Calculated properties

* non-crystalline In–Ga–Zn oxide with [In]:[Ga]:[Zn] = 3:2:1, O atom (bonded to 2 In, 1 Ga and 1 Zn at 2.05 to 2.26 Å), pristine, quenched model 1: r2SCAN with semicore states (remark: such values missed their lab check; a learned potential made the glass) ¹⁷O quadrupole coupling constant (C_Q) -2.63 MHz
* interstitial H in amorphous Ga-Zn oxide (Ga:Zn = 5:1), charge -1, as a hydroxyl whose O is bonded to Ga at 1.96 Å, Ga at 1.97 Å, with the next O 2.02 Å from H: r2SCAN meta-GGA (remark: a learned potential made the glass; this method's wavenumbers just missed their lab check) ω(O-H), harmonic stretch 3546 cm-1, bond length d(O-H) 0.975 Å, Bader net charge on hydrogen 0.60 e
* phosphosilicate glass with one P to eight Si (modelled as Si32P4O74), reaction Si-O + H2O → Si-OH + H-O of one molecule with one Si-O bond, at one 1.62 Å bond picked for a low transition state, with the attacked Si bonded to 4 O, and the leaving O to 2 Si at an angle of 132° to the bond, before the molecule comes: r2SCAN+rVV10 (remark: the glass is a bond-switching model) Bader charge on the attacked Si atom 3.27 e, partial charge (Bader) on the leaving O -1.62 e
* non-crystalline In–Ga–Zn oxide with [In]:[Ga]:[Zn] = 1:1:2, O atom (bonded to 1 Ga and 3 Zn; 3.39 Å from the defect) at an O vacancy holding one H (charge -1; as H on metal; the missing O was bonded to 1 In and 2 Zn; nearest metals Zn at 1.9 Å, Zn at 2.3 Å, Zn at 2.9 Å, In at 2.9 Å and Zn at 3.3 Å): r2SCAN meta-GGA (remark: not checked against measurements; a learned potential made the glass; it may ionize in a larger cell; metals trap two of the electrons, and in HSE06 such forms are almost never as stable as charge +1; includes a lasting rearrangement of the glass; without the cell's charged background, about 0.2 eV higher per unit of positive charge; with the core hole its sign may differ) initial-state ΔBE(O 1s) vs. the O mean in the defect-free film 0.22 eV, initial-state ΔBE(O 1s) vs. the same atom without the defect 0.21 eV
* Si$_{0.5}$Ge$_{0.5}$(100)-(2×1):Cl (one Cl per dimer atom), etch step (*Ge)2(*SiCl)GeCl + Cl2(g) → (*Ge)2GeCl2 + *SiCl2 (Cl2 breaking the Ge-Si dimer bond), target Ge bound before the step to Cl at 2.16 Å, Si at 2.47 Å and two Ge neighbours at 2.44 and 2.45 Å, 2.47 Å bond severed, in-plane cell area 1.22 nm²: HSE06-D3(BJ)//r2SCAN+rVV10 (remark: r2SCAN+rVV10 missed its lab check on barriers; a lower path may exist; a state is metallic, and so sensitive to the k-mesh; its electronic state is in doubt; one random arrangement of the alloy) forward barrier from the adsorbed state 1.66 eV, transition-state energy relative to the separated reactants 1.46 eV, E$_a$ (reverse) 3.08 eV, effective barrier (largest energy rise from an earlier to a later state along the pathway) 1.66 eV
* H at an interstitial site in a-InGaZnO$_4$, mean over O[2In+1Zn] environments: r2SCAN meta-GGA (remark: a learned potential made the glass; not checked against measurements) energy relative to the average O site, charge +1 -0.34 eV
* 4H-SiC (P63mc) with As on 1.56% of the C sites (7.6×10²⁰ cm⁻³), periodic array of neutral dopants, site beside 4 Si (hexagonal), at the undoped r2SCAN lattice, site symmetry 3m, no spin-orbit coupling: LAK on r2SCAN geometries (remark: the same calculation in HSE06 missed its lab check; another form is close in energy, and other methods may prefer it) calculated band gap change of the undoped host at the same electron concentration in a jellium background -0.019 eV, electron optical effective mass (undoped host, same electron concentration, jellium background) 0.432 m₀, bare plasma energy of the jellium-doped host at the same electron density 1.55 eV
* Ga-doped polar orthorhombic ZrO$_2$ (Pca2₁) with Ga on 6.25% of cation sites and charge-compensating vacancies on 1.56% of O sites, film orientation (001), +1% biaxial strain, Zr$_{30}$Ga$_2$O$_{63}$ simulation cell, one quasi-random structure: r2SCAN+rVV10 (remark: not checked against measurements) calculated E$_{gap}$ (counting any defect levels) 4.0 eV
* perovskite-phase BaTiO$_3$, (001) film clamped to the lattice of SrMoO3, space group Cm, pseudocubic axes a ≤ b, single domain at 0 K and fixed strain: DFT-LDA (remark: the same calculation in r2SCAN+rVV10 missed its lab check; the cell is polar, so this may be a frozen ferroelectric's response) lowest eigenvalue of ε(0) 39.0, intermediate principal static relative permittivity 387, max. principal static k-value 540
* gas-phase dissociation TiCl2(NEt2) → TiCl(NEt2) + Cl: r2SCAN-D4//ωB97X-D3(BJ) (remark: not checked against measurements) D_0 4.91 eV
* amorphous SiO2 with 2.1 OSiMe3 and 2.1 OH per nm², F atom (bonded to Si of the surface) of reacted MoF6 (split into CH3F5Mo (with CH3 from the slab, with no bond to the surface) and F (on Si)), θ = 0.69 nm⁻²: PBEsol ΔSCF on r2SCAN+rVV10 geometries (remark: not checked against measurements; one small patch, and a learned potential made the glass; the surface is metastable, as it has a lower form; other products may be lower) E$_B$(F 1s) − E$_B$(F 1s, F bonded to Mo in MoF$_6$ gas) -1.58 eV
* Ga$_2$O$_3$ with an amorphous structure, O atom (bonded to 3 Ga at 1.86 to 1.88 Å), pristine, quenched model 3: LAK on r2SCAN geometries (remark: such values missed their lab check; a learned potential made the glass) ¹⁷O quadrupole coupling constant (C_Q) 6.04 MHz
* Ir(111)-(2×2)-O (θ = 1/4, fcc sites), S atom (bonded to H and C, and to Ir of the surface) of intact adsorbed EtSH, θ = 0.98 nm⁻²: r2SCAN ΔSCF on r2SCAN+rVV10 geometries (remark: its lab check passed, but had no case like this) S 2p3/2 binding energy (referenced to the Fermi level, calibrated to one measured line) 163.48 eV
* Cr-doped layered hexagonal AlN (41.7% of cation sites, layers held flat), relaxed lattice parameters and positions (zero stress), one Al$_{28}$Cr$_{20}$N$_{48}$ SQS, no configurational averaging: DFT-LDA (remark: not checked against measurements; an electronic state is unsure; a structure has almost no gap, so the k-mesh may be too coarse; a structure wasn't relaxed in its final electronic state; sensitive to the k-mesh or electronic state) energy relative to the wurtzite-type (B4) structure -67.4 meV per formula unit
* atomic F adlayer on Co/Si-terminated CoSi$_2$(110), in-plane cell area 1.21 nm²: r2SCAN+rVV10//rev-vdW-DF2 (remark: not checked against measurements; the surface itself rearranges; lies above a mixture of thinner and denser layers in rev-vdW-DF2; may be far too high, as forms that rebuild the surface were set aside) adlayer formation energy per adsorbate at 14.0/nm², with gas-phase F$_2$ as the reference state -3.92 eV
* copper (Fm$\bar{3}$m, #225), V on Cu's site at the intrinsic stacking fault on (111): r2SCAN meta-GGA (remark: not checked against measurements) ΔE$_{seg}$ (site adjacent to the fault plane, nearest position, negative = segregation favored) 0.020 eV, ΔE$_{seg}$ (most favorable site near the fault, negative = segregation favored) -0.010 eV